PBEsol run on SrMgSn2Se4 (space group Cmmm), +3% biaxial strain in the (100) plane, other dimensions held finished: reflectance at 589 nm = 50.97 %, n(589 nm) = 3.539, imaginary part of the refractive index at 589 nm = 2.876, n(193 nm) = 1.428, imaginary part of the refractive index at 193 nm = 1.912
MACE-MPA-0 (machine-learned potential) run on SbGaO₂Se (space group P4mm), +1.5% biaxial strain in the (001) plane, other dimensions held finished: strain energy = 5.226 meV per atom, average in-plane normal stress (+ tensile, − compressive) = 3.199 GPa